Simulation summary

MS2 run on GaAlP2 [R3m] (remark: doubtful: it includes the strain energy of another functional's geometry) finished: formation enthalpy = -0.59 eV per atom
DFT-LDA run on orthorhombic HfTiGe2 [Amm2, No. 38] (remark: doubtful: it includes the strain energy of another functional's geometry) finished: formation enthalpy = -0.54 eV per atom
DFT (PBE) run on monoclinic GaSc3N4 [Pm, No. 6] finished: formation enthalpy = -1.38 eV per atom
PBE+D3(BJ) run on monoclinic Zn6Se3TeS2 [P2, No. 3] (remark: doubtful: it includes the strain energy of another functional's geometry) finished: formation enthalpy = -0.52 eV per atom
PET-OMAD-S+D3(BJ) (machine-learned potential) run on Cd3Hg3S3TeSe2 [P31m] finished: formation enthalpy = -0.34 eV per atom
DFT (PBEsol) run on orthorhombic W2GeSi3 [Amm2, No. 38] (remark: doubtful: it includes the strain energy of another functional's geometry) finished: formation enthalpy = -0.31 eV per atom
PET-OMat-S (machine-learned potential) run on trigonal Hf3Ru3BiAs2 [P3, No. 143] finished: formation enthalpy = -0.48 eV per atom
DFT (PBEsol) run on monoclinic TiV3Co3PdSi4 [Pm, No. 6] finished: formation enthalpy = -0.69 eV per atom